Computed values

CH₃CH₂OH* → CH₃CH₂O* + H* on Ru(0001) with 1.3 hfac ligands per nm² preadsorbed, 1.59 nm² cell, hfac: hexafluoroacetylacetonate / harmonic transition-state theory on rev-vdW-DF2 (remark: this method missed its lab check on clean surfaces' barriers; the barrier may be too high, as the path starts above the reactants' lowest state; any barrier to entering the layer is left out) / log10 of the reactive sticking coefficient at 300 °C, neglecting site blocking by the layer: -0.9